{"compound": "CdSnSb2", "system": "(11-20) slab, thickness ≈ 7 Å, indices referred to the ordered cell", "method": "GGA-PBEsol", "remark": "doubtful: the k-mesh, or the interpolation on it, may be too coarse", "electronic density of states near the Fermi level (within about 0.2 eV) [states/eV per atom]": 0.552}
{"compound": "LaOI (lanthanum oxyiodide)", "space_group": "P4/nmm, No. 129", "system": "2D form, 1L", "method": "SevenNet-l3i5+D3(BJ) (machine-learned potential)", "ΔHf [eV atom⁻¹]": -3.0}
{"compound": "PbBr2", "system": "sheet", "method": "GGA-PBE", "length of lattice vector a [Å]": 4.482, "⟨dNN⟩ [Å]": 3.078, "z_max − z_min of the atomic positions [Å]": 3.334, "mean separation ⟨d⟩ between bromine and its 3 closest neighbors [Å]": 3.078}
{"compound": "YF3 (yttrium trifluoride)", "space_group": "Pnma, No. 62", "system": "(010) surface plane, film thickness 3.5 Å", "method": "PBE0@PBE", "conduction band minimum below the vacuum level [eV]": 1.5}
{"compound": "ordered In0.75Ga0.25N", "space_group": "Cm, No. 8", "system": "(010) surface plane, film thickness 5.2 Å", "method": "GGA-PBEsol", "ionization potential (IP) [eV]": 5.3}
{"compound": "Cu2O (copper(I) oxide)", "space_group": "R-3m, No. 166", "system": "neutral vacant Cu site (Va_Cu) (4-fold site), 24-atom supercell, O-rich conditions", "method": "GGA-PBEsol", "E_f [eV]": 0.0}
{"compound": "Co2Ag2Al3", "space_group": "Cm, No. 8", "system": "(010) surface plane, film thickness 5.7 Å", "method": "EAM (force field)", "surface energy γ [J/m²]": 1.3}
{"compound": "ordered Sn0.25Si0.25Ge0.5", "space_group": "P-4m2, No. 115", "method": "LDA", "isotropic shear modulus μ (Hill approximation) [GPa]": 47.44, "aggregate Young's modulus Y (VRH) [GPa]": 115.8, "ΔE_mix vs. F-43m SiGe and F-43m SnGe [meV atom⁻¹]": 39.44}
{"compound": "Ge4SSeTe2", "space_group": "Cm, No. 8", "system": "(010) surface plane, film thickness 8.0 Å", "method": "HSE06@PBE", "calculated bandgap [eV]": 1.1}
{"compound": "PbZnS2", "space_group": "Cm, No. 8", "system": "(010) surface plane, film thickness 7.6 Å", "method": "GGA-PBEsol", "remark": "doubtful: the cells may differ in a second way, such as a distortion that only some of them made, so their differences needn't come from the stated change", "conduction band minimum below the vacuum level [eV]": 3.3}
{"compound": "bcc iron", "space_group": "Im-3m, No. 229", "system": "(111) surface plane, film thickness 7.2 Å", "method": "LDA", "electron work function [eV]": 4.5, "experimental value": "work function 4.81 eV (bcc, single crystal, (111) face, photoemission)"}
{"compound": "HfTiNbN3", "space_group": "Imm2, No. 44", "system": "(010) surface plane, film thickness 8.7 Å", "method": "r²SCAN", "electronic density of states near the Fermi level (within about 0.2 eV) [states/eV per atom]": 0.353}